With harmonic phonons in HSE06 (as a correction to r2SCAN's), we obtain for La2WN3 (space group Immm) a HSE06 mean phonon frequency ⟨ω⟩ of 279 cm⁻¹, a HSE06 zero-point energy of 51.8 meV/atom, a HSE06 frequency of the lowest cell-doubling zone-boundary mode (imaginary modes shown as negative) of 27 cm⁻¹ and an upper limit of the phonon spectrum calculated with HSE06 of 789 cm⁻¹.
Calculations on Zr3GeO8 (space group I-42m) with harmonic phonons in HSE06 (as a correction to r2SCAN's) yield a HSE06 mean phonon frequency ⟨ω⟩ of 396 cm⁻¹, a HSE06 zero-point energy of 73.7 meV/atom, a HSE06 frequency of the lowest cell-doubling zone-boundary mode (imaginary modes shown as negative) of 44 cm⁻¹, an upper limit of the phonon spectrum calculated with HSE06 of 810 cm⁻¹, a 1D u_rms (Zr, 0 K, HSE06) of 0.0327 angstrom and an average force constant of zirconium (HSE06) of 352 N/m.